Task: estimate the PBEsol result for YNiIn in P-62m.
Answer: formation energy per atom -0.5 eV per atom

Q: What does optB88-vdW give for Mg<sub>3</sub>Se<sub>2</sub>Te in Cc?
A: The calculated largest spacing between adjacent energy levels near the Fermi level is 2.299 eV and the calculated HOMO-LUMO gap is 2.299 eV.